Calculated properties

monoclinic HfO2 (space group P21/c), point defect Fe(i), charge 0, spin 1, about C1 symmetry, nucleus: O with 4 Hf at 2.16 to 2.32 Å and 1 Fe at 2.41 Å, 2.41 Å from the atom with the most spin by r2SCAN on HSE06 geometries (remark: the sign means little, as η is near 1) => quadrupole coupling eQVzz/h of ¹⁷O 0.69 MHz
gas-phase dissociation AlMe(NHtBu)⁻ → AlMe + NHtBu⁻ by ωB97M-V//ωB97X-D3(BJ) (remark: not checked against measurements) => dissociation energy at 0 K 2.88 eV
SiOCH, modeled as methylated amorphous SiO2 with 2.8 Si-CH3 and 1.4 OH per nm², reaction O-H* + Ru(EtCp)2 → O-Ru(EtCp)* + EtCpH (Ru(EtCp)2 = bis(ethylcyclopentadienyl)ruthenium) at a full inhibitor layer of methanesulfonic acid (bound by MeSO3H + OH* → CH3SO3* + H2O; 0.7 per nm²), 1.45 nm² cell by r2SCAN+rVV10 (remark: one patch of a glass that a learned potential made; the slab may have a lower form) => reacting H-C distance at the transition state 1.35 Å, reacting Ru-O distance at the transition state 2.14 Å, reacting O-H distance at the transition state 1.26 Å, reacting Ru-C distance at the transition state (shortest of 5) 2.16 Å, reacting Ru-C distance at the transition state (longest of 5) 3.05 Å
the reaction MoOCl4* → MoOCl3* + Cl* on Mo(110) precovered with 5.3 O per nm², 1.12 nm² cell by RPBE//rev-vdW-DF2 (remark: the layer rearranges into a higher form than its reference, and a lower one may exist; the clean surface's value is doubtful; the top lies below the separated reactants or products) => energy of the transition state less that on the clean surface, both relative to the gas 1.33 eV
amorphous InGaZnO4, O atom (neighbours Ga at 1.85 Å (which has 4 O), Ga at 1.89 Å (4 O), In at 2.15 Å (6 O); 2.51 Å from the defect) at an O vacancy (charge +2; the missing O was bonded to 2 Ga and 1 Zn; nearest metals Zn at 1.6 Å, Ga at 2.3 Å, Ga at 2.3 Å, Ga at 2.6 Å and Ga at 3.2 Å) by r2SCAN with half a core hole (remark: such values missed their lab check; a learned potential made the glass) => shift of the onset of the O K-edge absorption (relative to the same atom without the defect) 0.03 eV, shift of the centroid of the O K-edge absorption (relative to the same atom without the defect) -0.33 eV
Ru (space group P63/mmc), freestanding 0.47 nm thick membrane with (10-10) surface orientation, made, 4 atomic layers, both faces Ru-terminated and cut 0.78 Å above the next layer, 300 K, current along [0001] by PBEsol + non-self-consistent spin-orbit coupling on rescaled r2SCAN geometries (remark: not checked against measurements) => ballistic conductance per width (Fermi level shifted by -0.2 eV) 9.96 G₀/nm, ballistic conductance per width (Fermi level shifted by -0.1 eV) 9.32 G₀/nm, ballistic conductance per width (Fermi level shifted by +0.1 eV) 11.6 G₀/nm, ballistic conductance per width (Fermi level shifted by +0.2 eV) 9.50 G₀/nm
W(NO)⁺ + CO + 2e⁻ channel in electron ionization of gas-phase W(CO)(NO) by r2SCAN-D4//ωB97X-D3(BJ) (remark: not checked against measurements; a ground state's spin is unsure) => thermochemical threshold energy at 0 K 10.11 eV
gas-phase reaction ReCp(CO)2(OH2) → ReCp(CO)2 + H2O by a collision-limit estimate on PBE0-D3(BJ) (remark: not checked against measurements) => log10 of an upper bound on the high-pressure rate constant in s⁻¹ (200 °C) 6.7, log10 of an upper bound on the high-pressure rate constant in s⁻¹ (300 °C) 8.5, log10 of an upper bound on the high-pressure rate constant in s⁻¹ (400 °C) 9.8